Computed values

Formula & Symmetry & System & Method & Remark & Result \\
\hline
monoclinic hafnium(IV) oxide & #14 & interstitial Ti atom, μ$_{tot}$(q = +1) = 1 μB, μ$_{tot}$(q = 0) = 0 μB & HSE06 hybrid DFT & the spin is unsure; the host also self-traps holes; such energies were too low in their lab check & vertical emission energy if radiative (hole capture at charge 0) 4.13 eV; vertical photoionization energy (hole release from charge +1) 5.70 eV \\
indium gallium zinc oxide (InGaZnO$_{4}$) & #10 & oxygen–indium divacancy (V$_{\mathrm{O}}$–V$_{\mathrm{In}}$), cation-ordered, In site with 6 O neighbours (mean 2.19 Å) and O site with 3 In + 1 Zn neighbours (mean 2.12 Å), moment 1 μB in charge state +2 and 2 μB in charge state +1, metastable configuration at charge +2 & HISS & may be a broken-symmetry spin state; one charge is never the lowest (negative U); such values missed their lab check & vertical emission energy if radiative (electron capture at charge +2) 2.25 eV; vertical photoionization energy (hole release from charge +2) 1.80 eV \\
beta-trisilicon tetranitride & #176 & vacancy-Si pair (V$_{\mathrm{N}}$–Si$_{\mathrm{N}}$), N sites: CN = 3 to Si, d$_{avg}$ = 1.74 Å, and CN = 3 to Si, d$_{avg}$ = 1.74 Å, M = 1 μB (q = -1), 0 μB (q = -2) & HISS & one charge is never the lowest (negative U); such values missed their lab check & vertical emission energy if radiative (electron capture at charge -1) 1.59 eV; vertical photoionization energy (electron release from charge -2) 3.23 eV; vertical emission energy if radiative (hole capture at charge -2) 3.40 eV; vertical photoionization energy (hole release from charge -1) 5.04 eV \\
aluminium nitride (AlN) & - & Ge on the N site, μ$_{tot}$(q = +2) = 3 μB, μ$_{tot}$(q = +1) = 2 μB & HSE06 hybrid DFT & such energies were too low in their lab check & vertical emission energy if radiative (electron capture at charge +2) 3.05 eV; vertical photoionization energy (electron release from charge +1) 4.55 eV; vertical emission energy if radiative (hole capture at charge +1) 1.05 eV; vertical photoionization energy (hole release from charge +2) 2.54 eV \\
4H-carborundum & - & interstitial Ir atom, total spin moment of 1 μB in the +2 charge state and 0 μB in the +1 charge state, with a metastable structure in the +1 charge state & HSE06 hybrid DFT & one charge is never the lowest (negative U); a lower electronic state was found; such energies were too low in their lab check & vertical emission energy if radiative (electron capture at charge +2) 0.88 eV; vertical photoionization energy (electron release from charge +1) 2.29 eV; vertical emission energy if radiative (hole capture at charge +1) 0.85 eV; vertical photoionization energy (hole release from charge +2) 2.27 eV \\
elemental silicon (Si) & - & H-Sn pair (H$_{\mathrm{i}}$–Sn$_{\mathrm{Si}}$), total spin moment of 0 μB in the +1 charge state and 1 μB in the 0 charge state, with a metastable structure in the 0 charge state & DD-r²SCAN & one charge is never the lowest (negative U); such values missed their lab check & vertical emission energy if radiative (electron capture at charge +1) 0.08 eV; vertical photoionization energy (electron release from charge 0) 0.20 eV; vertical emission energy if radiative (hole capture at charge 0) 0.95 eV; vertical photoionization energy (hole release from charge +1) 1.06 eV \\
alpha-quartz SiO2 & P3221 & interstitial K, net spin 1 μB at charge 0 and 0 μB at charge -1, in a metastable form at charge 0 & HSE06 hybrid DFT & one charge is never the lowest (negative U); such energies were too low in their lab check & vertical emission energy if radiative (electron capture at charge 0) 0.51 eV; vertical photoionization energy (electron release from charge -1) 4.93 eV; vertical emission energy if radiative (hole capture at charge -1) 2.90 eV; vertical photoionization energy (hole release from charge 0) 7.31 eV \\
beta-gallium sesquioxide & #12 & Hg on the Ga site, Ga site with 6 O ligands, mean bond length 2.00 Å, net spin moment 1 μB when the charge is 0 and 0 μB when it is -1 & DD-r²SCAN & the host also self-traps holes; such values missed their lab check & vertical emission energy if radiative (hole capture at charge -1) 1.22 eV; vertical photoionization energy (hole release from charge 0) 3.33 eV \\